VSi2 in P6222, B migration by the interstitial mechanism, in the slowest direction, within the (001) plane by r2SCAN+rVV10 + harmonic transition-state theory on rescaled r2SCAN geometries and vibrations (remark: not checked against measurements; most of the impurity would be trapped at vacancies, so a measured diffusivity would be lower; reaching this path from the most stable site may cost more) → common logarithm of the diffusion constant in m² s⁻¹ at 100 °C -38.8, common logarithm of the diffusion constant in m² s⁻¹ at 400 °C -24.1, common logarithm of the diffusion constant in m² s⁻¹ at 800 °C -17.4, activation energy for diffusion from the Arrhenius slope at 400 °C 2.44 eV, common logarithm of the diffusion frequency factor D₀ in m²/s at 400 °C -5.9